{"formula": "Ba3Bi2", "sg": "R-3, no. 148", "case": "fixed Sr3Bi2 cell", "xc": "r²SCAN", "average nearest-neighbor distance ⟨dNN⟩ [Å]": 3.368, "average Ba-site bond length (first coordination sphere) [Å]": 3.723}
{"formula": "Ag3Cd2", "sg": "Immm, no. 71", "case": "-1.5% uniaxial deformation along [001]", "xc": "r2SCAN+D3(BJ)", "N(E) within ~0.2 eV of EF [states/eV per atom]": 0.263}
{"formula": "Sr3AsCl3", "sg": "Pm-3m", "xc": "N12", "static relative permittivity": 10}
{"formula": "AgCaPdSi2", "sg": "I-4m2, no. 119", "xc": "PBEsol", "C33 [GPa]": 177.0, "C44 [GPa]": 51.53, "ħω_p (directional average) [eV]": 5.376, "Drude ħω_p (ab-plane component) [eV]": 4.981, "ħω_p,c [eV]": 6.089, "direction-averaged ρλ [10⁻¹⁶ Ω m²]": 11.93}
{"formula": "LaPdAgGa2", "sg": "I-4m2", "xc": "BEEF-vdW", "N(E) within ~0.2 eV of EF [states/eV per atom]": 0.833}
{"formula": "Ca4Cs2KRbSb4", "sg": "I4mm, no. 107", "case": "-0.5% uniaxial deformation along [100]", "xc": "HSE06", "theoretical smallest direct gap [eV]": 2.244}
{"formula": "Ge2Sn4SiC", "sg": "Amm2", "xc": "PET-MAD-S 1.6 (machine-learned potential)", "remark": "without LO-TO splitting", "ω_max(Γ) [cm-1]": 516}
{"formula": "AlN", "sg": "Fm-3m", "case": "+1.2% biaxial strain in the (001) plane", "xc": "WC", "elastic strain energy [meV atom⁻¹]": 3.325, "mean in-plane stress (negative in compression) [GPa]": 5.484}
{"formula": "Ba2HFI2", "sg": "P-4m2", "xc": "HSE06", "theoretical E_gap [eV]": 4.6}
{"formula": "Al9Mo2Ti", "sg": "Fmmm, no. 69", "xc": "HSEsol", "mean atomic volume [Å^3/atom]": 15}
{"formula": "Cl4Cu2Zn", "sg": "I-42m, no. 121", "xc": "r²SCAN", "reciprocal of the direction-averaged inverse hole effective mass [m_e]": 1.970, "isotropic shear modulus μ (Hill approximation) [GPa]": 9.83, "E_Hill [GPa]": 26.14, "C11 [GPa]": 31.61, "C12 [GPa]": 19.69}
{"formula": "Al2ScTiZn4", "sg": "P4/mmm, no. 123", "xc": "PBEsol", "magnetic moment [μ_B/atom]": 0.1}
{"formula": "FeNiPt", "sg": "I4mm, no. 107", "case": "(110)-plane biaxial strain: +2.4%", "xc": "PBEsol", "remark": "without LO-TO splitting", "ω_max(Γ) [cm-1]": 273}
{"formula": "VSe2", "sg": "Pbca", "xc": "r²SCAN", "volumetric mass density [g cm⁻³]": 5.956, "average nearest-neighbor distance ⟨dNN⟩ [Å]": 2.539, "lattice parameter a [Å]": 6.007, "cell parameter along the b axis [Å]": 12.12, "length of lattice vector c [Å]": 6.400, "average nearest-neighbor distance at the 7-coordinate V site [Å]": 2.602}
{"formula": "Ga4AlP5", "sg": "Imm2", "xc": "r2SCAN+D4", "remark": "doubtful: it includes the strain energy of another functional's geometry", "formation energy [eV/atom]": -0.6}
{"formula": "CuMg2Sc", "sg": "F-43m, no. 216", "xc": "r²SCAN", "electron-phonon coupling strength λ": 0.247, "mean free path of electrons at 300 K [nm]": 8.768}
{"formula": "LiPtGa2", "sg": "Fm-3m", "case": "on the lattice of LiPtAl2", "xc": "r2SCAN+rVV10", "N(E) within ~0.2 eV of EF [states/eV per atom]": 0.226, "average electron speed at the Fermi level [10⁵ m/s]": 10.88}
{"formula": "D019 trititanium aluminide", "xc": "PBEsol", "remark": "without LO-TO splitting", "ω_max(Γ) [cm-1]": 322}
{"formula": "VCu3", "sg": "Pm-3m", "xc": "rVV10", "minimum optical phonon frequency ω_min at the Γ point (imaginary modes negative) [cm-1]": 156.6}
{"formula": "S2Sc2Te", "sg": "Cc, no. 9", "xc": "r²SCAN", "reciprocal of the direction-averaged inverse hole effective mass [m_e]": 0.304, "highest Γ-point phonon frequency of the simulation cell [cm-1]": 333.6, "alloy formation enthalpy from the C2/c parent compounds Sc2S3 and Sc2Te3 [meV atom⁻¹]": 72.92}
{"formula": "Al2Cu2S3Se", "sg": "C2, no. 5", "case": "+1% uniaxial deformation along [010]", "xc": "r²SCAN", "theoretical E_gap [eV]": 2.0}
{"formula": "ZrAl2", "sg": "P6/mmm", "case": "-4.5% uniaxial strain along [1-100], other dimensions held", "xc": "HSEsol", "remark": "without LO-TO splitting", "ω_max(Γ) [cm-1]": 473}
{"formula": "F8MgZn3", "sg": "Immm, no. 71", "xc": "PBEsol", "compression modulus [GPa]": 107}
{"formula": "YAgGe", "sg": "P63mc", "xc": "LDA (VWN)", "theoretical E_gap [eV]": 0.0}
{"formula": "AlNiO3", "sg": "R-3, no. 148", "xc": "r2SCAN+rVV10", "N(E) within ~0.2 eV of EF [states/eV per atom]": 0.409, "electron spin polarization in an energy window around EF [%]": 100, "highest spin moment of any atom [μB]": 1.005}
{"formula": "CaPtSiSn2", "sg": "I4mm, no. 107", "xc": "PBEsol", "volumetric mass density [g cm⁻³]": 7.469, "average nearest-neighbor distance ⟨dNN⟩ [Å]": 2.658, "lattice parameter a [Å]": 4.566, "length of lattice vector c [Å]": 10.68, "average nearest-neighbor distance at the 17-coordinate Ca site [Å]": 3.503}
{"formula": "AgSnTa6", "sg": "Pm-3, no. 200", "xc": "r²SCAN", "volumetric mass density [g cm⁻³]": 15.01, "average nearest-neighbor distance ⟨dNN⟩ [Å]": 2.696, "lattice parameter a [Å]": 5.256, "average nearest-neighbor distance at the 12-coordinate Ag site [Å]": 2.935}
{"formula": "FeNi4", "sg": "Immm, no. 71", "xc": "PBEsol", "minimum optical phonon frequency ω_min at the Γ point (imaginary modes negative) [cm-1]": 122.6}
{"formula": "B6MgY2", "sg": "P6/mmm, no. 191", "xc": "r²SCAN", "formation energy [eV/atom]": -0.5}
{"formula": "Al2S2Se", "sg": "Immm, no. 71", "xc": "r²SCAN", "mean atomic volume [Å^3/atom]": 19}
{"formula": "brookite TiO2", "sg": "Pbca", "case": "+0.8% uniaxial strain along [001]", "xc": "PET-OMat-S+D3(BJ) (machine-learned potential)", "elastic strain energy [meV atom⁻¹]": 0.397, "tension-positive uniaxial stress [GPa]": 1.569}
{"formula": "Ca2HgNSb", "sg": "P4/mmm", "xc": "PET-MAD-S 1.6 (machine-learned potential)", "compression modulus [GPa]": 63}